Calculated properties

## Nb9AsO25 (P4/n), +3% uniaxial strain along [110]
HSE results
calculated minimum direct band gap: 3.843 eV
directionally averaged hole effective mass (harmonic mean): 3.238 m_e
elastic strain energy: 7.809 meV per atom
applied uniaxial stress (σ > 0 for tension): 6.019 GPa

## Pb2HgSSe2 (Cmc21)
MACE-MPA-0 (machine-learned potential) results
Voigt–Reuss–Hill shear modulus: 13.16 GPa
Young's modulus (Voigt–Reuss–Hill average): 32.72 GPa
isotropic Poisson ratio (VRH): 0.243
longitudinal sound speed in the polycrystalline material: 2.254 km/s
transverse wave speed c_T in a polycrystalline solid: 1.312 km/s
Θ_D (elastic): 140.8 K

## tungsten (Pm-3n), -1% uniaxial strain along [110]
r²SCAN results
remark: doubtful
N(E) within ~0.2 eV of E_F: 0.325 states/eV per atom

## Ca2Ir4InGe3 (P-4m2)
MACE-MPA-0 (machine-learned potential) results
mean atomic volume: 19.1 Å3/atom

## Co3Cr (Pm-3m)
MACE-MPA-0 (machine-learned potential) results
mean atomic volume: 11.0 Å3/atom

## scandium oxyiodide (Pmmn)
vdW-DF-cx results
mean atomic volume: 22.8 Å3/atom

## CsAgO2 (Cmcm)
r²SCAN results
remark: doubtful
directionally averaged hole effective mass (harmonic mean): 3.378 m_e

## C26H18N4Ni (Cmc21)
TM results
remark: doubtful
directionally averaged hole effective mass (harmonic mean): 4.527 m_e

## Ni3FeMn4 (Pmmm)
SevenNet-l3i5 (machine-learned potential) results
mean atomic volume: 12.2 Å3/atom

## CuAg2FeO4 (P2/m), +6.75% shear strain between [010] and [001]
GGA-PBEsol results
magnetization M: 0.14 μB/atom

## In4CoMn3 (P4/mmm)
r²SCAN results
mean atomic volume: 17.6 Å3/atom

## GaIn4As4Sb (R3m)
PET-OMAD-S (machine-learned potential) results
lowest Γ-point phonon frequency excluding acoustic modes (imaginary reported as negative): 29.68 cm-1

## BaLi2PH (Cmcm)
GGA-PBEsol results
mean atomic volume: 17.1 Å3/atom

## Mo3SnS2Se6 (P-6m2)
DFT-LDA results
N(E) within ~0.4 eV of E_F: 0.201 states/eV per atom

## InAlPAs (P3m1), -1.5% uniaxial strain along [1-100]
GFN1-xTB (tight binding) results
elastic strain energy: 0.058 meV per atom
applied uniaxial stress (σ > 0 for tension): -0.128 GPa

## Cr2OSBr2 (Pmmn)
PBEsol+DMFT results
max. long-lived d moment (PM state): 3.088 μB
maximum equal-time d-shell moment: 3.265 μB

## Al2Ga3P2Sb3 (I-4m2)
TASK results
directionally averaged hole effective mass (harmonic mean): 0.192 m_e

## Hf2Co4Si3Ge (Amm2)
PET-OMat-S (machine-learned potential) results
formation energy: -0.67 eV/atom

## In4AgCu2 (R-3m)
HSE results
bulk modulus K: 62 GPa

## RuPbO3 (Pnma)
DFT-LDA results
N(E) within ~0.4 eV of E_F: 0.756 states/eV per atom
spin polarisation in the vicinity of the Fermi level: -3.66 %
largest local spin magnetic moment μ_spin: 0.301 μB

## HfAg2SO6 (Fm-3m)
mBJ results
calculated minimum direct band gap: 3.111 eV

## Ru2Pt (P-3m1), at 20 GPa
BEEF-vdW results
mean atomic volume: 14.1 Å3/atom

## CoCu3 (Pm-3m)
PET-OMat-S (machine-learned potential) results
longitudinal sound speed in the polycrystalline material: 4.967 km/s
transverse wave speed c_T in a polycrystalline solid: 2.425 km/s
Θ_D (elastic): 358.0 K

## Ti3Ru2Al (P4/mmm), on the lattice of Ti3Cu2Al
GGA-PBEsol results
elastic stiffness coefficient c33: 205.5 GPa
elastic stiffness coefficient c44: 62.32 GPa
isotropic Poisson ratio (VRH): 0.357
longitudinal sound speed in the polycrystalline material: 6.068 km/s
transverse wave speed c_T in a polycrystalline solid: 2.858 km/s
Θ_D (elastic): 393.4 K